Simulation summary

formula, symmetry, method, formation energy [eV/atom]
Hf3Cu, P4/mmm, GGA-PBEsol, -0.1